Computed values

According to r²SCAN, Pd$_7$In$_3$ intermetallic in C2/m has a resistivity × MFP, worst axis of 23.5 ×10⁻¹⁶ Ω m².
At the r²SCAN level, Ba$_3$Mg$_2$Ag$_4$ intermetallic in C2/m shows a resistivity × MFP, worst axis of 30.7 ×10⁻¹⁶ Ω m².